First-principles data

Within r²SCAN, a (0001) slab of zeta′-Ag$_2$Ga (Ag$_3$Ga termination above Ag$_3$Ga$_2$ and, on the other side, Ag$_3$Ga$_2$ termination above Ag$_3$Ga) is found to have a mean surface energy of 0.91 J/m² and a mean tensile surface stress averaged over directions of 0.9 N/m.
A (111) slab of Na$_{11}$Li$_5$Ba$_{14}$N$_6$ [F-43m] (Na termination above 3 Na and, on the other side, 3 Na termination above Ba) was studied in r²SCAN, where its mean surface energy equals 0.21 J/m² and its mean tensile surface stress averaged over directions equals 0.3 N/m.
A (110) slab of Ag$_3$PdF$_7$ [Cm] (F termination above Ag, F and F and, on the other side, F termination above Ag) was studied in r²SCAN, where its mean surface energy equals 0.41 J/m² and its mean tensile surface stress averaged over directions equals 0.1 N/m.
A (103) slab of AgInSbS$_4$ [Imma] (2 S (out of 3 S) termination above S and, on the other side, S (out of 3 S) termination above Sb) was studied in r²SCAN, where its mean surface energy equals 0.26 J/m² and its mean tensile surface stress averaged over directions equals -0.2 N/m.